Simulation summary

Calculations on an O atom (bonded to 2 In and 2 Zn at 1.99 to 2.18 Å) in amorphous In-Ga-Zn oxide (In:Ga:Zn = 2:1:2) (defect-free, quenched sample 1) with r²SCAN (remark: such values missed their lab check; a learned potential made the glass) yield a C_Q (e²qQ/h) of ¹⁷O of -2.20 MHz and an asymmetry parameter of the nuclear quadrupole interaction of 0.52.
Calculations on an O atom (bonded to 2 In and 1 Ga at 1.82 to 2.13 Å) in amorphous 2:2:1 indium-gallium-zinc oxide (melt-quench model no. 1, without defects) with HSE06 on r²SCAN geometries (remark: such values missed their lab check; a learned potential made the glass) yield a C_Q (e²qQ/h) of ¹⁷O of 5.32 MHz.
Calculations on an O atom (bonded to 1 In, 1 Ga and 2 Zn; 2.89 Å from the defect) at interstitial H (charge -1; as H on metal; nearest metals Zn at 1.6 Å, Ga at 1.9 Å, Zn at 2.3 Å, Ga at 2.8 Å and Ga at 3.0 Å) in amorphous 2:3:1 indium-gallium-zinc oxide with HSE06 on r²SCAN geometries (remark: such values missed their lab check; a learned potential made the glass; usually not the lowest form at this charge) yield a C_Q (e²qQ/h) of ¹⁷O of 3.14 MHz.
With LAK on r²SCAN geometries, we obtain for an O atom (bonded to 2 In and 1 Ga; 3.28 Å from the defect) at interstitial H (charge -1; as a hydroxyl; nearest metals Zn at 2.3 Å, Ga at 2.3 Å, In at 2.6 Å, Ga at 2.7 Å and Ga at 3.2 Å) in amorphous InGaZnO4 (remark: such values missed their lab check; a learned potential made the glass; it may ionize in a larger cell; metals trap two of the electrons, and in HSE06 such forms are almost never as stable as charge +1; includes a lasting rearrangement of the glass) a C_Q (e²qQ/h) of ¹⁷O of 5.58 MHz.
With HSE06 on r²SCAN geometries, we obtain for an O atom (bonded to 4 Ga; 2.96 Å from the defect) at interstitial H (charge -1; as a hydroxyl; nearest metals Ga at 2.4 Å, Ga at 2.4 Å, Ga at 2.5 Å, Ga at 2.8 Å and Ga at 3.2 Å) in amorphous Ga$_2$O$_3$ (a-Ga$_2$O$_3$) (remark: such values missed their lab check; a learned potential made the glass; metals trap two of the electrons, and in HSE06 such forms are almost never as stable as charge +1; includes a lasting rearrangement of the glass) a C_Q (e²qQ/h) of ¹⁷O of -2.35 MHz.
Calculations on an O atom (bonded to 2 In, 1 Ga and 1 Zn; 2.82 Å from the defect) at an O vacancy (charge 0; the missing O was bonded to 1 In, 1 Ga and 1 Zn; nearest metals Ga at 1.5 Å, In at 1.7 Å, Zn at 2.3 Å, In at 3.2 Å and Zn at 3.4 Å) in amorphous In-Ga-Zn oxide (In:Ga:Zn = 4:2:3) with HSE06 on r²SCAN geometries (remark: such values missed their lab check; a learned potential made the glass) yield a C_Q (e²qQ/h) of ¹⁷O of 2.35 MHz.
With r²SCAN, we obtain for an O atom (bonded to 1 In, 1 Ga and 2 Zn at 1.91 to 2.13 Å) in amorphous 2:1:1 indium-gallium-zinc oxide (melt-quench model no. 5, without defects) (remark: such values missed their lab check; a learned potential made the glass; the sign means little, as η is near 1) a C_Q (e²qQ/h) of ¹⁷O of 2.58 MHz and an asymmetry parameter of the nuclear quadrupole interaction of 0.99.
With r²SCAN, we obtain for an O atom (bonded to 3 In and 1 Ga; 2.97 Å from the defect) at an O vacancy (charge 0; the missing O was bonded to 1 In and 2 Ga; nearest metals Ga at 1.4 Å, Ga at 1.6 Å, In at 2.6 Å, In at 3.8 Å and In at 3.9 Å) in amorphous In-Ga oxide (In:Ga = 1:1) (remark: such values missed their lab check; a learned potential made the glass) a C_Q (e²qQ/h) of ¹⁷O of 2.33 MHz and an asymmetry parameter of the nuclear quadrupole interaction of 0.76.